Fr4BaU3O12 (space group Im-3, cubic) / r2SCAN / magnetization M: 0.00 μB/atom
Lu2Mg2Co15 (space group P-3m1) / r2SCAN / magnetization M: 1.28 μB/atom
CsAuHg (space group F-43m, cubic) / PBE / magnetization M: 0.00 μB/atom
O3-lithium chromite / r2SCAN+U / magnetization M: 0.00 μB/atom
CaNb3O6 (space group P-62m, hexagonal) / r2SCAN / magnetization M: 0.00 μB/atom
Cs2KTiF6 (space group Immm, orthorhombic) / r2SCAN+U (remark: the magnetic order is undecided) / magnetization M: 0.10 μB/atom
Ag2CdHfTe4 (space group P-42m, tetragonal) / r2SCAN+rVV10 / magnetization M: 0.00 μB/atom
RaTiO3 (space group P6_3mc, hexagonal) / r2SCAN / magnetization M: 0.00 μB/atom